First-principles data

We ran CCSD(T)//ωB97X-D3(BJ) on gaseous SiBrI3 (name: bromotriiodosilane) and found that its ionization energy without geometry relaxation is 9.44 eV.
We ran rev-vdW-DF2 on the band of the O-H stretch of OH bonded to Hf (one mode per cell) at the reacting site before the step O-H* + ZnEt2 → O-ZnEt* + C2H6 on hydroxylated monoclinic HfO2(-111), with 2.3 terminal OH and 2.3 bridging OH per nm² (1.3 nm² cell) (remark: not checked against measurements) and found that its infrared band strength per cell for out-of-plane polarisation is 12 km/mol.
When K adatom on a free-standing 1T-HfS₂ monolayer with a nearest-neighbour S divacancy across the layer, one vacancy in the top and one in the bottom face is calculated with HSE06+rVV10 on r²SCAN+rVV10 geometries (remark: the same calculation in r2SCAN+rVV10 missed its lab check), the E_sheet + E_free atom − E_sheet+atom at the most stable site is 2.55 eV, the saddle-point energy for permeation relative to the free atom is 0.44 eV, the energy at the most stable site relative to an adatom on the pristine sheet is 0.12 eV and the energy of the penetration transition state referenced to the adatom on the pristine sheet is 3.10 eV.
We ran ωB97M-V//PBE0-D3(BJ) on the gas-phase reaction CrO2 → CrO + O (remark: not checked against measurements; unsure, as CCSD(T) disagrees) and found that its bond dissociation enthalpy, ΔH_298 is 491.7 kJ mol⁻¹, its ΔG_rxn at 298 K and 1 bar is 453 kJ mol⁻¹, its ΔG_rxn at 500 K and 1 bar is 426 kJ mol⁻¹ and its ΔG_rxn at 700 K and 1 bar is 399 kJ mol⁻¹.
When Zr at the Σ17(410)[001] STGB in fcc Cu (optimal segregation site, A = 0.79 nm² per solute atom) is calculated with r2SCAN meta-GGA, the closest Zr-Cu separation at the solute atom is 2.72 Å, the Bader partial charge of the Zr impurity atom is 1.65 e and the Voronoi volume VV of solute Zr is 15.7 Å³.
When amorphous indium gallium oxide (1:2 In:Ga) with one O replaced by N (4-fold O site, pre-defect distances 1.89/2.10 Å to Ga and 2.21/2.24 Å to In) is calculated with HSE06 hybrid DFT (remark: a learned potential made the glass; not checked against measurements, and a related check on crystals missed; a single hole may be bound too weakly; one site in one model), the donor ionization energy (0/+) is 0.58 eV, the acceptor level (-/0) below Ec is 1.10 eV, the donor level (0/+) above Ev is 2.19 eV and the acceptor ionization energy (-/0) is 1.66 eV.
We ran r²SCAN + transition-state theory on interstitial H in amorphous In-Ga-Zn oxide (In:Ga:Zn = 1:3:2) (168-atom sample no. 8) (remark: a learned potential made the glass; the activation energy is too high, to judge by measurements) and found that its Ea of defect diffusion in charge state +1, 100–400 °C is 1.15 eV and its log10 of the pre-exponential factor of the diffusion coefficient in cm²/s, q = +1, from 100 to 400 °C is -1.5.
We ran PBEsol on r²SCAN geometries on the mean line of the regular O atoms 3 to 5.5 Å from the metal in the amorphous HfO2 in a stack of amorphous HfO2 between TaN(001) electrodes (remark: one small model of the interface) and found that its standard deviation of per-atom O 1s shifts in the initial-state approximation is 0.25 eV.
When the gas-phase dissociation HfH(NMe2)3 → HfH(NMe2)2 + NMe2 is calculated with r²SCAN-D4//ωB97X-D3(BJ) (remark: not checked against measurements), the bond dissociation energy (BDE) at 0 K is 4.03 eV.
When the reaction [C4H12NSi]* + Mo(C6H6)2 → [C4H12NSi]Mo(C6H6)* + C6H6 at a full inhibitor layer of bis(dimethylamino)dimethylsilane (bound by SiMe2(NMe2)2 + H* → SiC4H12N* + C2H7N; 1.8 per nm²) on amorphous Al2O3 with 7.2 OH per nm² (1.11 nm² cell) is calculated with HSE06-D3(BJ)//r²SCAN+rVV10 (remark: not checked against measurements; from a constrained structure, not a true saddle; one patch of a glass that a learned potential made; the slab has a lower form; the true top may be higher), the Ea from the adsorbed state is 2.63 eV.
When Ta(HBr)(NH₂)_ad on N-term. ε-TaN(10-11) is calculated with r²SCAN+rVV10//rev-vdW-DF2 (remark: the same calculation in rev-vdW-DF2 missed its lab check), the ΔEf [Ta(s), HBr(g), NH₃(g), H₂(g) reference] is -1.34 eV.
When Ge_N in AlN (spin magnetic moments of 2 and 3 μB in charge states +3 and +2, respectively) is calculated with r2SCAN meta-GGA (remark: one charge is never the lowest (negative U); a lower electronic state was found; such values missed their lab check), the PL FWHM (0 K, electron capture, initial charge +3) is 0.51 eV.
When the reaction Si-O + NH3 → Si-NH2 + H-O of one molecule with one Si-O bond in porous organosilicate glass (SiCOH) with two methyl groups to three Si (modelled as Si27C18O45H54) (at one 1.62 Å bond picked as typical, with the attacked Si bonded to 3 O and 1 C, and the leaving O to 2 Si at an angle of 152° to the bond) is calculated with r²SCAN+rVV10 (remark: the glass is a bond-switching model), the calculated zone-center band gap of the bare supercell before adding the molecule is 6.24 eV, the calculated Γ-point electronic gap of the cell in the initial state (molecule in place, not yet reacted) is 4.99 eV, the calculated HOMO–LUMO gap of the transition-state cell at Γ is 5.36 eV and the calculated Γ–Γ gap of the periodic cell in the product configuration is 5.70 eV.
When an O atom (bonded to 3 In; 3.48 Å from the defect) at interstitial H (charge +1; as a hydroxyl; nearest metals Zn at 2.3 Å, Zn at 2.3 Å, In at 2.6 Å, In at 2.9 Å and In at 3.0 Å) in amorphous oxide with a metal composition of In:Ga:Zn = 3:1:2 is calculated with LAK on r²SCAN geometries (remark: such values missed their lab check; a learned potential made the glass), the C_Q (e²qQ/h) of ¹⁷O is 3.90 MHz.
When a surface Mo atom (bonded to O and 10 Mo, and to O of the adsorbate; 1.1 Å below the adsorbate-free surface's top heavy atom; one of 4 alike) beside reacted H2O2 (split into 2 × OH (on Mo)) on Mo(110) with one threefold-site O atom per two top-layer Mo atoms (2×1 periodicity) (coverage 0.89 × 10¹⁴ cm⁻²) is calculated with r²SCAN on r²SCAN+rVV10 geometries (remark: other products may be lower), the ground-state QTAIM charge of Mo is 0.54 e, the QTAIM charge of Mo in the presence of the core hole, including the hole's charge is 0.09 e and the CLS_max − CLS_min for Mo 3d5/2 over like atoms (initial state) is 0.07 eV.
When one Bi atom on suspended graphene with a hexa-vacancy comprising one hexagonal ring (in its adsorbed configuration) is calculated with r²SCAN+rVV10, the Bader charge on the Bi atom is 1.02 e, the atomic moment of bismuth by Hirshfeld analysis is 0.18 Bohr magnetons, the net spin magnetization is 1 Bohr magnetons and the shortest Bi–C distance d_min is 2.17 Å.
We ran r²SCAN+rVV10 on charge-compensated Gd-doped tetragonal ZrO₂ (P42/nmc) with Gd on 12.5% of cation sites and vacancies on 3.12% of O sites (εxx = εyy = 0% referred to the polar phase's (001) plane, this phase's own lowest-energy orientation, one SQS realization, Zr₂₈Gd₄O₆₂) (remark: the tetragonal cell is distorted, and is tetragonal only on average) and found that its CN_eff(Gd) is 7.5, its average bond length lav of Gd is 2.365 Å, its CN_eff(Zr) is 6.5, its average bond length lav of Zr is 2.147 Å, its CN_eff(O) is 3.3 and its average bond length lav of O is 2.166 Å.
We ran scalar-relativistic r²SCAN on an isolated system of one neutral fluorine atom and one neutral krypton atom (lowest-lying state found, classical elastic scattering, repulsive part of the interaction, F initially at rest, vs. Kr lab kinetic energy) (remark: not checked against measurements) and found that its nuclear stopping cross section per target atom at a projectile energy of 541 eV is 442 eV Å², its nuclear stopping cross section per target atom at a projectile energy of 1623 eV is 803 eV Å², its nuclear stopping cross section per target atom at a projectile energy of 5411 eV is 1290 eV Å² and its nuclear stopping cross section per target atom at a projectile energy of 16232 eV is 1740 eV Å².
We ran HSE06+D3(BJ)//r²SCAN+rVV10 on a 6-atom Nb cluster on single-layer hexagonal BN (lowest total energy among the structures sampled, no cluster-surface reaction) (remark: the same calculation in r2SCAN+rVV10 missed its lab check) and found that its binding energy per atom relative to isolated adatoms (positive = bound) is 3.01 eV, its Eb = (E_slab + n E_atom − E_cluster/slab)/n is 3.92 eV and its energy required to break up into separate 4- and 2-atom clusters on the surface is 4.65 eV.
When one impact of a neutral 5 eV Ar atom on graphite (0001) (incidence angle 45° from the surface normal, impact parameters 1.90 and 0.92 Å to two top-layer C atoms, slab at 0 K) is calculated with r²SCAN molecular dynamics (remark: not checked against measurements; one trajectory, not a mean), the Ar reflection angle (from the surface normal) is 59 degrees and the lab-frame scattering angle of reflected Ar w.r.t. its incident direction is 76 degrees.
When H atom transfer from adsorbed CH₃NCH₂ to the Si-terminated NbSi₂(10-12) surface, leaving CH₃NCH* is calculated with harmonic transition-state theory on optB88-vdW//rev-vdW-DF2 (remark: the same calculation in rev-vdW-DF2 missed its lab check on barriers), the log10 k_fwd (s⁻¹) at 200 °C is 7.0, the log10 k_fwd (s⁻¹) at 300 °C is 8.1, the log10 k_fwd (s⁻¹) at 400 °C is 8.8, the log10 of the site-normalized backward rate constant in s⁻¹ at unit coverages, 300 °C is 6.5 and the base-10 logarithm of the reactive sticking coefficient at 300 °C is 0.0.
We ran r²SCAN-D4//ωB97X-D3(BJ) on the gas-phase protolysis SiH2Cl2 + HN(CH3)2 → SiH2ClN(CH3)2 + HCl (remark: the same calculation in ωB97M-V missed its lab check on activation energies; the saddle lies below the separated products) and found that its enthalpy of the singlet transition state relative to the separated reactants at 298 K is -9.1 kJ mol⁻¹.
We ran HSE06 ΔSCF on r²SCAN+rVV10 geometries on an O atom (in CH2O2; bonded to C, and to Si of the surface) of reacted HCOOH (inserted into a surface Si-Si bond) on OH- and H-passivated Si(100)-2×1 (one of each per dimer, OH lining one side of the row and H the other) (coverage 0.85 × 10¹⁴ cm⁻²) (remark: other products may be lower) and found that its binding energy Eb of the oxygen 1s level with respect to the vacuum level of the surface without adsorbates (calibrated to one measured line) is 536.23 eV.
We ran ωB97M-V/C-PCM//B3LYP-D4 on the aqueous cleavage of the Ga-N bond of [Ga(OH)3-NH2]⁻ (a cluster model of GaN in an alkali) by F⁻ (1 M etchant, 3 more waters treated explicitly, bond from the metal to the incoming group forms first) (remark: this method missed its lab check; the change with temperature is unreliable; continuum solvation is poor at so high a charge; the metal has fewer neighbors than in many solids, so may react far more easily than its film; the metal may hold too few waters; ωB97M-V's barriers on metals are below measured ones) and found that its log10(k_Eyring/s⁻¹) per bond at 80 °C with 1 mol/L etchant is 3.6.
When an O atom (bonded to 1 In and 2 Ga; 2.96 Å from the defect) at interstitial H (charge -1; as H on metal; nearest metals In at 1.8 Å, In at 1.9 Å, Ga at 3.1 Å, In at 3.2 Å and In at 3.4 Å) in amorphous oxide of In and Ga in the atomic ratio 3:1 is calculated with LAK on r²SCAN geometries (remark: such values missed their lab check; a learned potential made the glass; usually not the lowest form at this charge; includes a lasting rearrangement of the glass), the C_Q (e²qQ/h) of ¹⁷O is 5.40 MHz.
We ran HSE06 ΔSCF on r²SCAN geometries on an O atom (neighbours Ga at 1.86 Å (which has 4 O), Ga at 1.86 Å (4 O), Zn at 2.06 Å (4 O); 2.3 Å from the defect) at an O vacancy (charge +2; the missing O was bonded to 1 In, 1 Ga and 1 Zn; nearest metals Ga at 2.3 Å, Zn at 2.4 Å, In at 2.5 Å, Ga at 2.7 Å and Zn at 3.2 Å) in amorphous oxide with a metal composition of In:Ga:Zn = 1:3:6 (remark: not checked against measurements; a learned potential made the glass; without the cell's charged background, about 0.2 eV higher per unit of positive charge) and found that its O 1s XPS binding energy shift vs. the mean over O atoms in the defect-free film is 0.17 eV.
When NaCl-type MgO with 2 Be substituted for Mg per 16 formula units (one quasi-random cell, (111) film clamped to the lattice of NbN, space group P1, pseudocubic axes a ≤ b ≤ c) is calculated with PBEsol on r²SCAN+rVV10 geometries (remark: this method missed its lab check), the aa component of the electronic dielectric tensor is 3.25, the ε^∞_bb is 3.26 and the optical permittivity ε∞ along c is 3.28.
When an N atom (in H3N2; bonded to 2 H and N, and to Ir of the surface) of the adsorbed product of the step N2H4 → NHNH2* + H* (N2H4 dissociates at a bond to H) on adsorbate-free Ir (111) facet (coverage 0.98 × 10¹⁴ cm⁻²) is calculated with RPBE ΔSCF on r²SCAN+rVV10 geometries (remark: not checked against measurements; the product may have lower forms), the N 1s XPS chemical shift vs. N bonded to 2 H and N in N₂H₄ vapor with the adsorbate-free substrate's work function added is 0.20 eV.
We ran scalar-relativistic LDA on an isolated system of one neutral silver atom and one neutral tantalum atom (lowest electronic state found, classical scattering, repulsive part of the potential, vs. center-of-mass energy) (remark: not checked against measurements) and found that its transport cross section at 100 eV is 5.01 Å², its transport cross section at 300 eV is 3.32 Å², its transport cross section at 1000 eV is 1.97 Å² and its transport cross section at 3000 eV is 1.12 Å².
We ran r²SCAN molecular dynamics on the recoil ejection of Pd from the surface of bare Pd(110) (kick along the outward normal to the Pd atom, which has 7 Pd-Pd bonds to the surface and is outermost, 0.86 nm² cell at 0 K) (remark: not checked against measurements; r2SCAN probably overstates the slab's magnetism) and found that its estimated asymptotic outward kinetic energy of Pd for an initial recoil energy of 5.061 eV is 0.18 eV and its estimated asymptotic outward kinetic energy of Pd for an initial recoil energy of 6.697 eV is 1.91 eV.
When Zn-Si co-doped wurtzite GaN with 16.7% Zn and 16.7% Si on the cation sites (no applied stress, one quasirandom Ga₃₂Zn₈Si₈N₄₈ supercell, single-domain homogeneous reversal by way of the h-BN-type structure) is calculated with DFT (PBEsol) (remark: not checked against measurements), the ΔEsw (switching barrier) is 450.0 meV per formula unit, the ΔE between final and initial polarization states, E_final − E_initial, with dopants kept on their original sites is 1.6 meV per formula unit and the ½ΔP on switching, c-axis component is 136.9 μC cm⁻².
When an O atom (neighbours Zn at 1.94 Å (which has 4 O), Zn at 1.95 Å (4 O), In at 2.19 Å (6 O), In at 2.23 Å (6 O); 4.45 Å from the defect) at interstitial H (charge 0; as H on metal; nearest metals Zn at 1.7 Å, In at 1.8 Å, Zn at 2.7 Å, Ga at 3.3 Å and In at 3.4 Å) in amorphous In-Ga-Zn oxide (In:Ga:Zn = 1:1:2) is calculated with r2SCAN meta-GGA (remark: a learned potential made the glass; the structure isn't a minimum in HSE06; this form is never the stable one in HSE06), the s-channel spin population in the atom's projector augmented-wave sphere is 0.002 electrons and the p contribution to the atom's net spin in its projector augmented-wave (PAW) sphere is 0.101 electrons.